Calculated properties

tungsten(IV) telluride, neutral Te on the W site in a sheet, 36-atom cell by PBE -> valence band maximum below the vacuum level 4.4 eV
FeNiB2 (Pmn21), (100) face, 9.2 Å film by RPBE (remark: doubtful) -> electron work function 4.9 eV
FeCo5 (P2/m) by PBEsol -> magnetic moment 1.8 μ_B/atom
Al5P3As2 (Imm2), (100) surface, 5.9 Å film by r2SCAN -> valence band maximum below the vacuum level 5.7 eV
MgCd2S2Se (Cm), neutral Mg vacancy defect, under -2.4% of biaxial strain in the (11-20) plane (on the ordered crystal's own axes), 24-atom cell by PBEsol -> average outward displacement of the defect's nearest neighbors -0.045 Å, greatest distance moved by any host atom 0.250 Å
TiPt3, (111) thin film, about 9 Å thick by LDA -> mean density of states in a window of roughly ±0.2 eV centred on E_F 0.506 states/eV per atom
Cd2NF (R-3m) by PBEsol -> cell length a 3.459 Å, unit-cell parameter c 16.63 Å
Zn3CdTe4 (P-43m) by Stillinger-Weber (force field) -> volume 30 Å^3/atom
galena (PbS) (Fm-3m), (110) surface, 10.6 Å film by PBE -> conduction band minimum below the vacuum level 4.3 eV; vs lab value: PbS (Fm-3m): electron affinity 4.6 eV (300 K)
K4ZnP2 (R-3m) by PBEsol -> calculated band gap 1.0 eV
zirconium titanate (P21), (001) face, 10.3 Å film by r2SCAN -> average nearest-neighbor distance 1.970 Å, film thickness measured between the outermost atomic centers 9.392 Å, shortest nearest-neighbor distance 1.885 Å
β-GaS (P63/mmc), sheet, 2 layers by HSE06@PBE -> valence band maximum below the vacuum level 6.5 eV; vs lab value: GaS (P63/mmc): ionisation energy 6.5 eV
InAlO2 (P63/mmc), Pt incorporated on the In sublattice, 1 in 8 by SevenNet-l3i5 (machine-learned potential) -> substitution energy E_sub 0.0 eV
Lu2S3 (R-3c), (0001) surface, 6.0 Å film by HSE06@PBE -> conduction band minimum below the vacuum level 2.4 eV
hexagonal rhenium diboride (P63/mmc), C incorporated on the B sublattice, 1 in 16 by PET-OMat-S (machine-learned potential) -> substitution energy E_sub 1.7 eV
Y6I5Cl, nanosheet by r2SCAN (remark: doubtful: the cell and its end members may not have kept one structure) -> ΔE_mix vs. isostructural 2D YCl and 2D YI -1.616 meV/atom
hafnium(IV) sulfide (I-42d), (110) face, 5.8 Å film by PBE (remark: doubtful: the cells may differ in a second way, such as a distortion that only some of them made, so their differences needn't come from the stated change) -> surface energy per unit area 0.0 J m⁻²
C (Fd-3m), (110) surface, 3.8 Å film, hydrogen-capped by PBEsol -> surface energy referenced to the bulk and molecular H2 -0.814 J m⁻²
Cd2SSe (R3m) by PBEsol -> calculated maximum gap around the Fermi energy 0.470 eV, calculated HOMO-LUMO gap 0.470 eV
chalcopyrite copper gallium ditelluride, (110) face, 6.5 Å film by r2SCAN -> valence band maximum below the vacuum level 5.1 eV
Al4GeO8 (C2/m), (001) face, 7.6 Å film by MACE-MPA-0 (machine-learned potential) -> surface energy per unit area 1.1 J m⁻²
TaMoS2Se2 (P3m1) by PBE+D3(BJ) -> cell length a 3.289 Å, unit-cell parameter c 12.30 Å
ZrTiH2 (Pmmm), neutral Zr vacancy defect, 32-atom cell by AM05 -> mean density of states in a window of roughly ±0.4 eV centred on E_F 0.628 states/eV per atom
Hf3C2N (Immm), (001) face, 19.4 Å film by PBE -> electron work function 3.8 eV